Crystal, Case, Method, Remark, Result
gaseous W(C2H4)(CO)5, name: pentacarbonyl(ethylene)tungsten, ωB97M-V//ωB97X-D3(BJ), -, W 5d character of the vertically ionized orbital 63 %; O 2p character of the vertically ionized orbital 19 %; C 2p character of the vertically ionized orbital 14 %; rms radius of the hole orbital for vertical ionization 1.9 Å
Hf2Si2O5N2 in the amorphous state, "reaction Si-O + HF → Si-F + H-O of one molecule with one Si-O bond, at one 1.6 Å bond picked for a low transition state, with the attacked Si bonded to 3 O and 1 N, and the leaving O to 1 Si and 1 Hf at an angle of 137° to the bond, before the molecule comes", r2SCAN+rVV10, a learned potential made the glass, atoms-in-molecules (AIM) charge on the Si undergoing attack 3.18 e; atoms-in-molecules (AIM) net charge of the leaving oxygen -1.48 e
otherwise clean GaAs(001)-β2(2×4), "reaction AsH2* + H* → AsH* + H2(g) (elimination from an adsorbed fragment; the group's H leaves with the other site's H) at a threefold atom at the trench's edge and the dimer atom that it bears (Ga-AsH2 and As-H), 2.55 nm² cell", rev-vdW-DF2//r2SCAN+rVV10, not checked against measurements; the path's product lies well above the lowest, "E_a,rev (from adsorbed products) 0.07 eV"
interstitial H in amorphous In-Ga-Zn oxide (In:Ga:Zn = 1:3:6), 154-atom sample no. 6, HSE06 (relaxed in HSE06) + transition-state theory with r2SCAN prefactors, "a learned potential made the glass; the activation energy is too high, to judge by measurements", "activation energy for defect diffusion (charge +1, 100–400 °C) 0.93 eV; log10 D_0 (cm²/s), q = +1, 100–400 °C -1.5"